Calculated properties

With r2SCAN and r2SCAN+rVV10, we obtain for C₄H₆O₇Sr in No. 4 a static permittivity of 5.1.